DFT results

[r2SCAN+rVV10] nickel (111) surface, bare before adsorption, with 1.6 × 10¹⁴ Cl atoms/cm² adsorbed, 0.62 nm² cell (remark: from a provisional projection): mean ICOHP in the starting surface of the nickel–nickel back bonds that remain intact, surface Ni subsequently bonded to 1 added Cl = -1.09 eV, back-bond strength as mean ICOHP after modification, intact Ni–Ni bonds of surface Ni bonded to 1 added Cl = -1.01 eV